F-passivated 2×1 Si(100) surface with each dimer atom capped by a single F, one impact of a neutral 5 eV Cl atom, incident along the normal, aimed at a point 0.1 Å from the highest Si atom, on a line that passes 0.59 Å from F 1.5 Å above the top and 0.10 Å from Si at the top, slab at 0 K, depths below the host's highest atom, negative above it; r²SCAN molecular dynamics (remark: one trajectory, not a mean); distance from the projectile to its nearest atom (at 1.3 fs) 3.24 Å; distance from the projectile to its nearest atom (at 13.2 fs) 2.63 Å; distance from the projectile to its nearest atom (at 25.4 fs) 2.05 Å; distance from the projectile to its nearest atom (at 35.5 fs) 1.79 Å; distance from the projectile to its nearest atom (at 42.6 fs) 1.91 Å; distance from the projectile to its nearest atom (at 67.6 fs) 2.64 Å